First-principles data

- r-BS, hole carriers: HSE06+SOC Seebeck coefficient at 900 K (doping 1e+18 per cm³) 615 μV/K, Seebeck coefficient at 900 K (doping 1e+19 per cm³) 418 μV/K, Seebeck coefficient at 900 K (doping 1e+20 per cm³) 225 μV/K, Seebeck coefficient at 900 K (doping 1e+21 per cm³) 72 μV/K